Simulation summary

amorphous Ga-Zn mixed oxide with a molar Ga-to-Zn ratio of 2:1, Ga atom (bonded to 4 O; 3.34 Å from the defect) at an O vacancy (charge 0; the missing O was bonded to 3 Ga; nearest metals Ga at 1.4 Å, Ga at 2.2 Å, Ga at 2.8 Å, Zn at 3.3 Å and Ga at 3.3 Å) by r²SCAN (remark: such values missed their lab check; a learned potential made the glass) -> quadrupole coupling C_Q of ⁷¹Ga -18.4 MHz, field-gradient asymmetry η 0.20
amorphous phase of In-Ga-Zn-O with 2:3:1 cation stoichiometry, Ga atom (bonded to 5 O at 1.83 to 2.06 Å), sample 6, generated by quenching, no defect introduced by LAK on r2SCAN geometries (remark: such values missed their lab check; a learned potential made the glass) -> quadrupole coupling C_Q of ⁷¹Ga -7.1 MHz
amorphous Ga-Zn mixed oxide with a molar Ga-to-Zn ratio of 5:1, Ga atom (neighbours O at 1.85, 1.86 and 1.88 Å; H at 1.55 Å; nearest metal Ga at 2.75 Å; 1.55 Å from the defect) at interstitial H (charge -1; as H on metal; nearest metals Ga at 1.5 Å, Ga at 2.5 Å, Ga at 2.8 Å, Ga at 2.9 Å and Ga at 2.9 Å) by LAK on r2SCAN geometries (remark: such values missed their lab check; a learned potential made the glass; usually not the lowest form at this charge; includes a lasting rearrangement of the glass) -> quadrupole coupling C_Q of ⁷¹Ga 21.1 MHz, field-gradient asymmetry η 0.88
amorphous Ga-Zn mixed oxide with a molar Ga-to-Zn ratio of 1:1, Ga atom (bonded to 4 O; 1.83 Å from the defect) at an O vacancy (charge +2; the missing O was bonded to 3 Ga; nearest metals Ga at 1.8 Å, Ga at 2.2 Å, Ga at 2.5 Å, Zn at 2.9 Å and Zn at 3.8 Å) by LAK on r2SCAN geometries (remark: such values missed their lab check; a learned potential made the glass; includes a lasting rearrangement of the glass) -> quadrupole coupling C_Q of ⁷¹Ga -14.9 MHz
amorphous In-Ga-Zn oxide (In:Ga:Zn = 1:4:1), Ga atom (neighbours O at 1.82, 1.87 and 1.94 Å; H at 1.57 Å; nearest metal Ga at 3.14 Å; 1.57 Å from the defect) at an O vacancy holding two H (charge +2; as one H on metal and a hydroxyl; the missing O was bonded to 2 Ga and 1 Zn; nearest metals Ga at 1.9 Å, Ga at 2.2 Å, Zn at 2.6 Å, Ga at 3.0 Å and Ga at 3.6 Å) by HSE06 on r2SCAN geometries (remark: such values missed their lab check; a learned potential made the glass; the sign means little, as η is near 1) -> quadrupole coupling C_Q of ⁷¹Ga -23.6 MHz, field-gradient asymmetry η 0.91
amorphous Ga2O3, Ga atom (bonded to 5 O at 1.82 to 2.18 Å), defect-free, quenched sample 7 by LAK on r2SCAN geometries (remark: such values missed their lab check; a learned potential made the glass) -> quadrupole coupling C_Q of ⁷¹Ga -20.9 MHz
amorphous phase of In-Ga-Zn-O with 1:3:2 cation stoichiometry, Ga atom (bonded to 4 O; 2.50 Å from the defect) at interstitial H (charge -1; as H on metal; nearest metals Ga at 1.8 Å, In at 2.1 Å, Ga at 2.5 Å, Zn at 2.6 Å and Ga at 2.6 Å) by HSE06 on r2SCAN geometries (remark: such values missed their lab check; a learned potential made the glass; usually not the lowest form at this charge; the sign means little, as η is near 1) -> quadrupole coupling C_Q of ⁷¹Ga -14.9 MHz
amorphous In-Ga mixed oxide with a molar In-to-Ga ratio of 1:5, Ga atom (neighbours O at 1.87, 1.89, 1.96, 1.97 and 2.03 Å; nearest metal Ga at 2.97 Å; 3.92 Å from the defect) at an O vacancy (charge +2; the missing O was bonded to 3 Ga; nearest metals Ga at 2.1 Å, Ga at 2.4 Å, Ga at 3.0 Å, Ga at 3.1 Å and Ga at 3.6 Å) by r²SCAN (remark: such values missed their lab check; a learned potential made the glass; includes a lasting rearrangement of the glass) -> quadrupole coupling C_Q of ⁷¹Ga -13.6 MHz, field-gradient asymmetry η 0.75
amorphous In-Ga mixed oxide with a molar In-to-Ga ratio of 1:2, Ga atom (neighbours O at 1.87, 1.92, 1.96 and 2.00 Å; H at 1.70 Å; nearest metal In at 3.05 Å; 1.7 Å from the defect) at an O vacancy with one H 2.7 Å away (charge -1; as H on metal; the missing O was bonded to 1 In and 2 Ga; the metals nearest to the vacant site are Ga at 0.8 Å, In at 2.3 Å, Ga at 2.8 Å, Ga at 3.2 Å and Ga at 3.5 Å) by r²SCAN (remark: such values missed their lab check; a learned potential made the glass; metals trap two of the electrons, and in HSE06 such forms are almost never as stable as charge +1) -> quadrupole coupling C_Q of ⁷¹Ga 28.5 MHz, field-gradient asymmetry η 0.04
amorphous In-Ga-Zn oxide (In:Ga:Zn = 3:2:1), Ga atom (bonded to 6 O; 3.74 Å from the defect) at an O vacancy holding one H (charge -1; as H on metal; the missing O was bonded to 2 In, 1 Ga and 1 Zn; nearest metals Ga at 1.9 Å, Zn at 2.1 Å, In at 2.2 Å, In at 2.4 Å and In at 3.6 Å) by HSE06 on r2SCAN geometries (remark: such values missed their lab check; a learned potential made the glass; it may ionize in a larger cell; metals trap two of the electrons, and in HSE06 such forms are almost never as stable as charge +1) -> quadrupole coupling C_Q of ⁷¹Ga 15.0 MHz
amorphous In-Ga-Zn oxide (In:Ga:Zn = 2:1:1), Ga atom (bonded to 4 O; 3.54 Å from the defect) at an O vacancy with one H 3.4 Å away (charge -1; as H on metal; the missing O was bonded to 3 In and 1 Zn; the metals nearest to the vacant site are Ga at 1.6 Å, In at 1.7 Å, In at 2.4 Å, Zn at 3.0 Å and In at 3.6 Å) by LAK on r2SCAN geometries (remark: such values missed their lab check; a learned potential made the glass; metals trap two of the electrons, and in HSE06 such forms are almost never as stable as charge +1) -> quadrupole coupling C_Q of ⁷¹Ga -11.0 MHz
amorphous In-Ga mixed oxide with a molar In-to-Ga ratio of 3:1, Ga atom (bonded to 4 O at 1.80 to 1.89 Å), sample 5, generated by quenching, no defect introduced by LAK on r2SCAN geometries (remark: such values missed their lab check; a learned potential made the glass) -> quadrupole coupling C_Q of ⁷¹Ga 21.7 MHz
amorphous phase of In-Ga-Zn-O with 4:1:1 cation stoichiometry, Ga atom (bonded to 5 O; to 4 O without the defect; 2.29 Å from the defect) at interstitial H (charge +1; as a hydroxyl; nearest metals Ga at 2.3 Å, Ga at 2.6 Å, In at 2.7 Å, Zn at 3.2 Å and In at 3.2 Å) by LAK on r2SCAN geometries (remark: such values missed their lab check; a learned potential made the glass) -> quadrupole coupling C_Q of ⁷¹Ga 17.5 MHz
a-InGaZnO₄ model prepared by cooling at 3 K/ps, Ga atom (bonded to 4 O; 2.74 Å from the defect) at an O vacancy (charge +2; the missing O was bonded to 3 Ga; nearest metals Ga at 1.6 Å, Ga at 2.1 Å, Ga at 2.7 Å, Ga at 2.7 Å and In at 3.2 Å) by HSE06 on r2SCAN geometries (remark: such values missed their lab check; a learned potential made the glass; includes a lasting rearrangement of the glass) -> quadrupole coupling C_Q of ⁷¹Ga 21.8 MHz
amorphous phase of In-Ga-Zn-O with 5:1:3 cation stoichiometry, Ga atom (bonded to 4 O; 2.78 Å from the defect) at interstitial H (charge -1; as a hydroxyl; nearest metals Zn at 2.3 Å, Zn at 2.4 Å, In at 2.5 Å, Zn at 2.7 Å and Ga at 2.8 Å) by LAK on r2SCAN geometries (remark: such values missed their lab check; a learned potential made the glass; the structure isn't a minimum in HSE06; it may ionize in a larger cell; metals trap two of the electrons, and in HSE06 such forms are almost never as stable as charge +1; includes a lasting rearrangement of the glass) -> quadrupole coupling C_Q of ⁷¹Ga 8.1 MHz
amorphous Ga-Zn mixed oxide with a molar Ga-to-Zn ratio of 1:2, Ga atom (bonded to 4 O; 3.66 Å from the defect) (the higher in coupling of 2 such) at interstitial H (charge -1; as H on metal; nearest metals Ga at 1.6 Å, Ga at 2.4 Å, Zn at 3.0 Å, Zn at 3.2 Å and Zn at 3.3 Å) by LAK on r2SCAN geometries (remark: such values missed their lab check; a learned potential made the glass; usually not the lowest form at this charge; includes a lasting rearrangement of the glass) -> quadrupole coupling C_Q of ⁷¹Ga 14.5 MHz